rhombohedral Zr3NbC4 in No. 166, -1.2% uniaxial strain along [1-100] by DFT-PBE → lattice constant c 32.33 Å, density 6.896 g/cm³, mean distance to the nearest neighbour 2.296 Å, shortest distance from C to its first shell of neighbours 2.258 Å, longest distance from C to its first shell of neighbours 2.352 Å, mean transverse strain 0.266 %
orthorhombic Ge3ZrO8 in No. 38 by DFT-PBE (remark: doubtful) → lattice constant c 11.99 Å
tetragonal SnMgS2 in No. 99 by rev-vdW-DF2 (remark: doubtful) → lattice constant c 4.085 Å
In2PAs in P-4m2, +2% uniaxial strain along [100] by DFT-PBE → lattice constant c 5.995 Å, density 4.964 g/cm³, mean distance to the nearest neighbour 2.615 Å, shortest distance from P to its first shell of neighbours 2.596 Å, longest distance from P to its first shell of neighbours 2.611 Å, mean transverse strain -0.549 %